DFT results

With PBE, we obtain for rhombohedral Al<sub>2</sub>Ga<sub>2</sub>Sb<sub>3</sub>As (R3m, no. 160) (+1% (11-20) biaxial strain) an elastic strain energy of 1.805 meV atom⁻¹ and an average in-plane normal stress (+ tensile, − compressive) of 1.029 GPa. With MACE-MPA-0 (machine-learned potential), we obtain for InAl3O6 (R3) (+0.8% biaxial strain in the (0001) plane) an elastic strain energy of 1.862 meV atom⁻¹ and an average in-plane normal stress (+ tensile, − compressive) of 3.722 GPa. Calculations on orthorhombic Cu<sub>2</sub>LiNaSe<sub>2</sub> (Immm, no. 71) (+2% (001) biaxial strain, out-of-plane dimension fixed) with PBEsol yield an elastic strain energy of 2.736 meV atom⁻¹ and an average in-plane normal stress (+ tensile, − compressive) of 0.846 GPa. Calculations on KAlRu2O6 (Imm2) (+1% biaxial strain in the (001) plane) with LDA yield an elastic strain energy of 2.038 meV atom⁻¹ and an average in-plane normal stress (+ tensile, − compressive) of 3.034 GPa. Calculations on monoclinic SiO<sub>2</sub> (C2, no. 5) (+2% (001) biaxial strain, out-of-plane dimension fixed) with PBE (remark: doubtful) yield an elastic strain energy of 5.550 meV atom⁻¹. Calculations on orthorhombic BiCuSCl<sub>2</sub> (Cmcm, no. 63) (under uniaxial strain of +2% in the [100] direction, other dimensions fixed) with PBE+D3(BJ) yield an elastic strain energy of 1.387 meV atom⁻¹ and a uniaxial stress σ (positive in tension) of 1.302 GPa. Calculations on Zn2GeSiN4 (Pc) (-0.5% biaxial strain in the (100) plane) with PET-OMat-S (machine-learned potential) yield an elastic strain energy of 0.676 meV atom⁻¹ and an average in-plane normal stress (+ tensile, − compressive) of -2.005 GPa. With TPSS, we obtain for tetragonal SnTiSr<sub>2</sub>O<sub>6</sub> (P4/mmm, no. 123) (under +3.38% shear between [001] and [100]) an elastic strain energy of 4.401 meV atom⁻¹ and a shear stress component of 3.225 GPa. With Buckingham (force field), we obtain for brookite (TiO<sub>2</sub>) (under uniaxial strain of -1% in the [010] direction) an elastic strain energy of 0.396 meV atom⁻¹ and a uniaxial stress σ (positive in tension) of -1.131 GPa. With PBEsol, we obtain for In5PAs2Sb2 (Cm) (-2.4% biaxial strain in the (010) plane) an elastic strain energy of 10.68 meV atom⁻¹ and an average in-plane normal stress (+ tensile, − compressive) of -2.382 GPa. With PET-OMAD-S+D3(BJ) (machine-learned potential), we obtain for tetragonal GaInCu<sub>2</sub>Se<sub>4</sub> (I-4, no. 82) (-0.75% (110) biaxial strain) an elastic strain energy of 0.817 meV atom⁻¹ and an average in-plane normal stress (+ tensile, − compressive) of -0.799 GPa. With SevenNet-l3i5 (machine-learned potential), we obtain for antifluorite Li<sub>2</sub>Se (+0.5% (110) biaxial strain) an elastic strain energy of 0.209 meV atom⁻¹ and an average in-plane normal stress (+ tensile, − compressive) of 0.359 GPa.